DFT results

Crystal	Space group	Functional	D_calc [g/cc]	Average nearest-neighbour interatomic distance [Å]	a-axis length [Å]	Cell length c [Å]	Average S-site bond length (4 nearest neighbors) [Å]
BeZn3S4	I-42m	r²SCAN	3.814	2.204	5.262	10.48	2.279